Computed values

Compound  Symmetry  System  Functional  Remark  Marcus hole-capture barrier, q = -1 [eV]
monoclinic HfO2  P21/c  Al on Hf's site, net spin 1 μB at charge 0 and 0 μB at charge -1  HISS  the same atoms are lower as another defect; the carrier changes its orbital on the way; the host also self-traps holes; such barriers missed their lab check, and real ones can be far lower  0.00